formula; symmetry; case; theory; remark; result
Re₃TiS₄Te₄; R3m; -; HSE; doubtful: it includes the strain energy of another functional's geometry; formation energy per atom -0.58 eV atom⁻¹
InMn2Rh3; P4/mmm; -; vdW-DF2; doubtful: it includes the strain energy of another functional's geometry; formation energy per atom -0.20 eV atom⁻¹
barium lead oxide Ba₃PbO₅; P-43m; -; evGW0@r²SCAN; -; calculated direct band gap 1.909 eV
strontium platinum lithium antimonide Sr₂Pt₃LiSb₄; P-4m2; -; GGA-PBEsol; -; volume per atom 23.1 Å3/atom
Ta₄SeS₁₁; Pm; under biaxial strain of +1% in the (010) plane; SG4; -; density of states within about 0.4 eV of the Fermi energy 0.189 states/eV per atom
Rh4CoAl5; P4/mmm; -; GGA-PBEsol; -; volume per atom 12.8 Å3/atom
Co3N; P6322; -; EV93; -; "density of states within about 0.2 eV of the Fermi energy 1.123 states/eV per atom; spin polarization P close to the Fermi level -55.33 %; largest on-site spin moment 1.033 μB"
SbSe; Imm2; under biaxial strain of -3% in the (010) plane; r²SCAN+D3(BJ); -; volume per atom 27.6 Å3/atom
C₄I₂F₆Te; C2/c; -; SevenNet-0+D3(BJ) (machine-learned potential); -; "Hill shear modulus 3.63 GPa; Young's modulus E in the Hill approximation 9.71 GPa; isotropic Poisson ratio (VRH) 0.336"
RaSrSTe; P2₁/m; Pm site ordering, fraction of unlike pairs = 50%; r²SCAN; -; E − E(R3m ordering) -2.753 meV atom⁻¹
niobium vanadium selenide NbVSe₄; Pm; using the NbMoSe₄ cell parameters; rVV10; -; "density of states within about 0.2 eV of the Fermi energy 0.437 states/eV per atom; spin polarization P close to the Fermi level -52.99 %; Hill shear modulus 22.86 GPa; Young's modulus E in the Hill approximation 58.59 GPa; largest on-site spin moment 1.138 μB; isotropic Poisson ratio (VRH) 0.282"
intermetallic CuInSn; P4mm; pressure: 4 GPa; optB88-vdW; -; calculated E_gap 0.00 eV
lead bismuth oxide Pb₅Bi₂O₂; P4/mmm; -; GGA-PBEsol; -; formation energy per atom -0.40 eV atom⁻¹
yttrium nickel boride YNi₂B₂; Fddd; uniaxial strain ∥ [001]: +1%; GGA-PBEsol; -; "density of states within about 0.2 eV of the Fermi energy 0.572 states/eV per atom; ΔE vs. the undeformed cell 0.453 meV atom⁻¹; uniaxial stress (tension positive) 0.967 GPa"
KCaNb2O6; Cmmm; -; HSE; doubtful: it includes the strain energy of another functional's geometry; formation energy per atom -2.80 eV atom⁻¹
barium calcium copper arsenide BaCaCu₂As₂; P-3m1; -; r²SCAN+D3(BJ); -; calculated E_gap 0.00 eV
C3H6N10Se3; P1; at 2 GPa; HSE06+D3(BJ); -; calculated E_gap 0.77 eV
strontium chromium tantalum oxide Sr₂CrTaO₆; I4/m; -; GW (G₀W₀@r²SCAN); not the ground state; "absorption edge at α = 10 μm⁻¹ 5.106 eV; reflectivity R(λ = 589 nm) 13.27 %; index of refraction at 589 nm 2.146; absorption index k at 589 nm 0.000; index of refraction at 193 nm 2.788; absorption index k at 193 nm 0.694"
niobium titanium molybdenum telluride NbTiMoTe₆; P3m1; -; PET-OMat-S (machine-learned potential); doubtful: it includes the strain energy of another functional's geometry; formation energy per atom -0.42 eV atom⁻¹
intermetallic Nb₃TaCo₄; P4/mmm; -; r²SCAN; doubtful; spin polarization P close to the Fermi level 25.15 %
Ta₄AuC₂As; P-6m2; -; r²SCAN+rVV10; doubtful: the average over energy may be far from the value at the Fermi level itself, and can even change the other way; density of states within about 0.2 eV of the Fermi energy 0.321 states/eV per atom
In2AsSb; Ima2; -; GGA-PBEsol; -; E − E(R3m ordering) -1.857 meV atom⁻¹
Zn₂OSe; P4/nmm; -; r²SCAN; -; "D_calc 6.315 g cm⁻³; average nearest-neighbor distance 2.170 Å; a-axis length 3.877 Å; unit cell dimension c 7.897 Å; avg. 1NN shell distance (Zn site) 2.057 Å"
intermetallic HfMnPt₂; P4/mmm; -; LDA (VWN); -; "density of states within about 0.2 eV of the Fermi energy 0.590 states/eV per atom; mean magnitude of the group velocity on the Fermi surface 3.833 10⁵ m/s; spin polarization P close to the Fermi level -69.71 %; largest on-site spin moment 2.843 μB"